First-principles data

hydrogenated amorphous silicon carbide (a-SiC:H, 42 at.% H, Si40C44H60 cell), reaction Si-H + CH3OH → Si-OCH3 + H2 of one molecule with one Si-H bond, at one 1.5 Å bond picked for a low transition state and for a low product, with the attacked Si bonded to 1 H and 3 C, and the leaving H to 1 Si | r2SCAN+rVV10 (remark: this method missed its lab check on reaction energies; the glass is a bond-switching model) | energy change on reaction (starting from the free gas and the empty glass, by-product lost to the gas phase, negative if energetically favoured): -1.08 eV
TaN [P-62m], interstitial Br, most stable site, Br takes a site of N and pushes that atom out, Br next to 5 Ta and 4 N, host N displaced off the lattice sites, Br taken from HBr with release of H2 | r²SCAN (remark: not checked against measurements; the small cell strains the interstitial, raising its energy) | E_sol (no ZPE): 9.63 eV | ZPE-corrected solution energy: 9.65 eV
the gas-phase protolysis Ti(CH3CH(CH3)O)4 + HCl → Ti(CH3CH(CH3)O)3Cl + CH3CH(CH3)OH | ωB97X-D3(BJ) | Ti-Cl distance (new bond, first product): 2.25 Å | Mayer bond order between the newly bonded Ti and Cl atoms in the first product: 1.00 | q_Ti (Hirshfeld, product 1): 0.55 e | interatomic distance R(H-O) of the newly created bond in the second product: 0.96 Å | MBO(H–O) for the new bond in the second product: 0.98
gas-phase abstraction by OH from Co(tmeda)Cl2, giving Co(CH3N(CH3)CH2CHN(CH3)CH3)Cl2 and H2O, tmeda: tetramethylethylenediamine | transition-state theory with Eckart tunneling on r2SCAN-D4//ωB97X-D3(BJ) (remark: not checked against measurements; spin-contaminated; part of the path wasn't followed, so the barrier may be higher; a far lower saddle may exist) | log10 of the bimolecular rate constant in cm³/(molecule·s) at 100 °C (high-pressure limit): -9.9 | log10 of the bimolecular rate constant in cm³/(molecule·s) at 200 °C (high-pressure limit): -10.5 | log10 of the bimolecular rate constant in cm³/(molecule·s) at 300 °C (high-pressure limit): -10.8 | log10 of the bimolecular rate constant in cm³/(molecule·s) at 400 °C (high-pressure limit): -11.0